Computed values

Compound, Symmetry, Functional, Compression modulus [GPa]
Nb11ReSi24, C222, r²SCAN, 189